Compound; Space group; System; Functional; Remark; Result
TiTa4Al3; I4/mcm; -; a learned potential, quasi-harmonic to first order, on a structure that the potential relaxed and DFT didn't; -; linear thermal expansion coefficient α_c at 300 K calculated with a machine learning interatomic potential 9.6 10⁻⁶/K
LiCuO; I4/mmm; -; r2SCAN+U; -; net magnetization 0.00 μB/atom
Cs2CdTe2; Ibam; -; r2SCAN+rVV10; -; formation enthalpy -1.09 eV atom⁻¹
orthorhombic Al2BeTe4; No. 38; -; r2SCAN+rVV10; -; formation enthalpy -0.42 eV atom⁻¹
Zn2BeSe3; Cmc21; -; DD-RSH-CAM with spin-orbit coupling; -; theoretical energy band gap 3.75 eV
rhombohedral Ta3NiCu3AgO12; No. 148; temperature: 300; Boltzmann equation in PET-OMat, on a structure that the potential relaxed and DFT didn't; -; "orientationally averaged κ_ph at T = 300 K from the BTE with MLIP force constants 3.97 W/m·K; maximum directional lattice thermal conductivity κ_lat at T = 300 K (BTE with MLIP force constants) 4.22 W/m·K; lattice thermal conductivity along the least conductive direction at 300 K (BTE, machine-learned potential) 3.85 W/m·K; κ_ph anisotropy ratio (max/min, 300 K, MLFF + BTE) 1.10; MLIP-BTE average κ_lat at 300 K with no isotope scattering 4.00 W/m·K; mean relative phonon linewidth at 300 K (BTE, machine-learning potential) 2.56 %"
orthorhombic Ta2Ti2O9; No. 59; -; DFT (r2SCAN); -; formation enthalpy -3.16 eV atom⁻¹
tetragonal Co3CuO4; No. 140; -; r2SCAN+U; -; "modulus of rigidity 71 GPa; elastic modulus (E) 188 GPa"
(110) tetragonal Sn2Ga3InBe2As8 surface; No. 81; -; DFT (r2SCAN); may be polar; surface energy σ 0.79 J/m2
IrTe3; Im-3; -; Meep, on r2SCAN+rVV10; -; "extinction ratio of the wire grid at 365 nm 32.2 dB; wire grid polarizer transmission (365 nm) 65 %"
rhombohedral CuNi2CoSi4; No. 166; -; DFT (PBEsol); -; net magnetization 0.00 μB/atom
orthorhombic ThLiSb2; No. 57; -; r2SCAN, from the Fermi surface; -; ⟨ω_p⟩ 3.12 eV
monoclinic Hf2TeO6; No. 14; -; r2SCAN+D4; -; cell volume per atom 12.7 Å³ per atom
Zr3TaN4; Pm-3m; -; DFT (r2SCAN); -; "modulus of rigidity 157 GPa; elastic modulus (E) 397 GPa"
WRe; P4/nmm; -; DFT (r2SCAN); -; theoretical energy band gap 0.00 eV
(10-10) hexagonal WBeN2 surface; No. 186; -; r2SCAN+rVV10; -; work function 4.22 eV
hexagonal Mg6Ca3Ge2Si3; No. 176; -; DFT (r2SCAN); -; formation enthalpy -0.41 eV atom⁻¹
monoclinic YC; No. 12; -; anisotropic Eliashberg theory in r2SCAN; -; Tc within anisotropic Migdal-Eliashberg theory at the r2SCAN level 2.3 K
monoclinic DyS2; No. 14; -; r2SCAN+rVV10 with independent particles and HSE06's gap; -; "spread of the absorption onset energy E_onset between polarisations 0.13 eV; independent-particle electronic dielectric constant 8.53; photovoltaic efficiency limit for an absorber thickness of 500 nm 3.7 %; abs. coeff. (589 nm) 0.07 per μm"
(0001) hexagonal Y4AsSe3 surface; No. 194; -; DFT (PBEsol); -; surface energy σ 1.17 J/m2
KNa3Li4(O2)4; P-3m1; -; DFT (r2SCAN); -; cell volume per atom 10.7 Å³ per atom
orthorhombic Be7SiN6; No. 25; temperature: 300; hybrid DFT (HSE06); -; "highest principal lattice thermal conductivity at 300 K from the Peierls–Boltzmann equation with the HSE06 hybrid functional 64.99 W/m·K; average isotopically pure lattice thermal conductivity at 300 K (BTE, HSE06) 46.69 W/m·K; relative contribution of four-phonon processes to the scattering of heat-carrying modes at 300 K, from the Boltzmann transport equation with HSE06 3.8 %; mean free path above which phonons carry half of the heat at 300 K (Boltzmann transport, HSE06) 53.6 nm; κ_ph(300 K) along a from HSE06 Boltzmann transport calculations 64.99 W/m·K; HSE06-BTE κ_l ∥ b at 300 K 34.08 W/m·K"
AgSi2As3; Cc; -; HSE06+D3; -; "theoretical min. direct gap 0.75 eV; crystal density 5.06 g/cm3; energy above the convex hull of competing phases 82 meV per atom"
cubic Rh2ZnSe4; No. 227; -; DFT (r2SCAN); -; "crystal density 6.83 g/cm3; energy above the convex hull of competing phases 5 meV per atom; cohesive energy 3.81 eV atom⁻¹"